Calculated properties

## SnSi3 (space group P-4m2), (102) surface
DFT (r2SCAN) results
remark: may be polar
E_surf: 1.13 J/m²

## 3R-CuAlO2
DFT (r2SCAN) results
density ρ: 5.14 g/cm³
decomposition energy ΔE_d (compound minus competing phases): -27 meV/atom
E_coh: 5.58 eV/atom
lab value: density = 5.104 g/cm³ (rhombohedral, X-ray)

## MnP-type PdSi (space group Pnma)
anisotropic Eliashberg theory in r²SCAN results
anisotropic Eliashberg T_c (r2SCAN, with any spin-orbit correction): 0.2 K

## Ta11W5 (space group Pm)
r²SCAN+rVV10 results
density ρ: 17.64 g/cm³
decomposition energy ΔE_d (compound minus competing phases): 31 meV/atom
E_coh: 8.40 eV/atom
D(E_F): 0.95 per eV per atom

## Ag2CuSbSe4 (space group I-42m)
Boltzmann equation in r²SCAN+rVV10 results
average phonon linewidth-to-frequency ratio at room temperature from the Boltzmann transport equation with r2SCAN: 9.20 %

## orthorhombic MnCoGe
DFT (r2SCAN) results
elastic shear modulus: 64 GPa
Young's modulus E: 169 GPa

## ThOTe (space group P4/nmm)
r²SCAN+rVV10 results
E_f: -2.93 eV/atom

## Tb5ZnTe4 (space group I4/m)
r²SCAN+rVV10 results
average volume per atom: 28.5 Å³/atom